DFT results

With HSE06, we obtain for an Al atom occupying a Hf lattice site (Al_Hf) in monoclinic HfO2 (No. 14) (charge state -1) an Al–O distance (4th to 5th nearest O atoms) of 2.06 Å, a k_stretch(Al–O) for the 4th–5th nearest O of -1.6 eV/Å², an interatomic distance r(Al–O) to the 6th closest O atom of 2.14 Å, a k_stretch(Al–O) for the 6th nearest O of -3.1 eV/Å², an interatomic distance r(Al–O) to the 7th closest O atom of 2.78 Å and a k_stretch(Al–O) for the 7th nearest O of -1.8 eV/Å².